LDA predicts that BSe4Y5 (space group I4/m, no. 87) has a density of states within about 0.2 eV of the Fermi level of 0.347 states/eV per atom. PBEsol predicts that BaCu4P2 (space group R-3m, no. 166) ((0001)-plane biaxial strain: -3%, cell clamped out of plane) has a density of states within about 0.2 eV of the Fermi level of 0.310 states/eV per atom, an energy relative to the unstrained cell of 26.25 meV/atom and a mean in-plane stress, positive in tension of -9.108 GPa.